Q: What does vdW-DF2 give for the (0001) surface of Fe3Ni2 (space group R-3m) (12.1 Å film)?
A: The work function φ is 3.65 eV.

Task: estimate the r2SCAN meta-GGA result for the (11-20) surface of NiAs-type CrTe (6.1 Å film).
Answer: work function φ 4.29 eV

Q: What does DFT-LDA give for the (1 1 0) surface of RuTi (space group #221) (8.6 Å film)?
A: The work function φ is 4.85 eV.

Task: estimate the GGA-PBEsol result for the (1 1 0) surface of NiW (space group #123) (7.5 Å film).
Answer: work function φ 4.50 eV

Q: What does vdW-DF-C09 give for an oxygen substitutional in a sheet of P (under +0.8% of biaxial strain in its plane, 1 in 32) (remark: doubtful)?
A: The work function φ is 4.84 eV.

Q: What does r2SCAN meta-GGA give for the (1 0 0) surface of D022 Ni3V (5.3 Å film)?
A: The work function φ is 4.70 eV.

Task: estimate the WC result for a phosphorus substitutional on sulfur (site 3 of 4) in a sheet of Hf3S4Se2 (1 in 12) (remark: doubtful).
Answer: work function φ 6.13 eV

Q: What does GGA-PBE give for the (001) surface of rock-salt TiN (space group Fm-3m) (10.6 Å film)?
A: The work function φ is 2.92 eV.
When TiN (Fm-3m) is measured, the work function is 3.74 eV (approximate value).

Task: estimate the GGA-PBEsol result for the (0 1 0) surface of HfN3TiZr (space group #44) (8.9 Å film).
Answer: work function φ 2.40 eV

Q: What does rev-vdW-DF2 give for a two-dimensional structure of SSeTa (space group #11) (2 layers)?
A: The work function φ is 5.05 eV.

Task: estimate the GGA-PBEsol result for the (0 0 1) surface of rock-salt ScSe (space group #225) (5.4 Å film).
Answer: work function φ 3.42 eV

Q: What does r2SCAN meta-GGA give for the (110) surface of AgNiCuAl (space group P4mm) (6.2 Å film)?
A: The work function φ is 4.56 eV.

Q: What does DFT-LDA give for a (001)-cut slab of Si2Ti (about 11 Å thick, with Ta for the outermost Ti)?
A: The work function φ is 4.41 eV.

Task: estimate the GGA-PBEsol result for a (001)-cut slab of Sn (about 9 Å thick).
Answer: work function φ 4.04 eV

Q: What does rev-vdW-DF2 give for the (0 0 1) surface of TaW2 (space group #69) (6.8 Å film)?
A: The work function φ is 5.07 eV.

Q: What does r2SCAN meta-GGA give for the (010) surface of CaMgSi (space group Pnma) (4.4 Å film)?
A: The work function φ is 2.71 eV.

Q: What does GGA-PBEsol give for the (1 0 0) surface of MoP2 (space group #12) (7.4 Å film)?
A: The work function φ is 4.72 eV.

Task: estimate the GGA-PBEsol result for the (0 1 0) surface of B2Mo2Ni (space group #71) (9.0 Å film).
Answer: work function φ 5.07 eV

Q: What does PBEsol+D3+SOC give for the (0001) surface of GaP (space group #166) (18.9 Å film)?
A: The work function φ is 4.61 eV.
Experimentally, GaP (F-43m) has a work function of 4.7 eV.

Task: estimate the r2SCAN meta-GGA result for the (1 1 0) surface of CoTe2 (space group #205) (4.4 Å film) (remark: doubtful).
Answer: work function φ 4.84 eV

Task: estimate the GGA-PBEsol result for the (10-10) surface of Li4P2Sr (space group #166) (3.7 Å film) (remark: doubtful).
Answer: work function φ 2.41 eV

Task: estimate the PW91 result for the (010) surface of FeB-type YPt (space group Pnma) (4.5 Å film).
Answer: work function φ 3.16 eV

Q: What does GGA-PBE give for a two-dimensional structure of ordered PtSSe0.5Te0.5 (space group #156) (2 layers) (remark: doubtful)?
A: The work function φ is 5.33 eV.

Q: What does GGA-PBEsol give for the (11-20) surface of MoRu (space group #187) (9.7 Å film)?
A: The work function φ is 3.96 eV.